Simulation summary

crystal; space group; case; measured; theory; remark; polycrystalline P-wave velocity [km/s]; aggregate shear-wave velocity VS [km/s]; Debye characteristic temperature from elastic data [K]
Cd6Mo; Fm-3m; -; -; r²SCAN; -; 3.942; 2.113; 253.2
GaBa3O; Pm-3m; -; -; MACE-MPA-0 (machine-learned potential); -; 3.260; 1.841; 190.6
TiCo5; F-43m; on the lattice of HfCo5; -; PET-OMat-S (machine-learned potential); -; 5.392; 2.859; 409.1
Co4Pt4Ge; I4/mmm; -; -; r²SCAN; -; 4.540; 2.297; 323.3
GGG; Ia-3d; -; longitudinal speed of sound 6.4 km/s (garnet, single crystal, 293 K, Hill average of single-crystal constants, adiabatic, ultrasonic pulse), transverse speed of sound 3.529 km/s (garnet, single crystal, 298 K, Hill average of single-crystal constants, adiabatic, ultrasonic pulse), Debye temperature 515 K (garnet, from elastic constants); PET-OMat-S (machine-learned potential); -; 6.080; 3.354; 482.8
Sn2Sc2O7; Fd-3m; -; -; rigid-ion Morse (force field); -; 7.234; 4.195; 602.5
CaF2-type cobalt disilicide; -; -; Debye temperature 520 K (calorimetric, low-temperature specific heat); GFN1-xTB (tight binding); -; 7.066; 3.088; 434.1
Ni2IrCo3; P2/m; -; -; r²SCAN; -; 5.207; 2.587; 383.3
Au3V; I4/mmm; -; -; PBEsol; not the ground state; 3.728; 1.671; 221.4
VPt3; Pm-3m; -; -; MEAM (force field); -; 4.639; 2.123; 292.5
MnFe7; Im-3m; -; -; PET-OMat-S (machine-learned potential); -; 5.549; 3.179; 468.4
ZnUSr2O6; Fm-3m; -; -; PET-OMat-S (machine-learned potential); -; 5.097; 2.539; 348.4
Ba3GeO; Pm-3m; -; -; SevenNet-0 (machine-learned potential); -; 3.406; 1.797; 186.9
Ir3Co; Pm-3m; -; -; PET-OMat-S (machine-learned potential); -; 5.060; 2.947; 407.3
Ir4ScMg; F-43m; constrained to the MgYIr4 lattice; -; MACE-MPA-0 (machine-learned potential); -; 4.040; 1.992; 257.3
TiTaWCo; F-43m; -; -; EAM (force field); -; 4.397; 2.029; 270.6
RhRb3H6; Fm-3m; -; -; PET-MAD-S 1.6 (machine-learned potential); -; 3.694; 2.218; 288.5
PtFe7; Pmmm; constrained to the Fe7Ni lattice; -; r²SCAN; -; 5.954; 2.952; 435.3
cubic zirconium(IV) oxide; Fm-3m; -; ZrO2 (phase not stated): longitudinal speed of sound 7020 m/s, or 7.02 km/s (ceramic, sample density 5.70 g/cm3), transverse speed of sound 3660 m/s (ceramic, sample density 5.70 g/cm3); PET-OMat-S (machine-learned potential); -; 7.835; 4.136; 615.9
Nd3GeN; Pm-3m; -; -; PET-OMat-S (machine-learned potential); -; 4.414; 2.512; 288.1
Ni7Co5; Cmmm; -; -; PBEsol; -; 6.512; 3.591; 546.1
RhAgTl2Cl6; Fm-3m; -; -; PET-OMAD-S (machine-learned potential); -; 3.045; 1.268; 148.2
PbPdZr; F-43m; constrained to the TiPdPb lattice; -; LDA; -; 4.927; 2.416; 300.0
Zn7Hf; Fm-3m; -; -; PET-OMAD-S (machine-learned potential); -; 4.043; 1.918; 258.6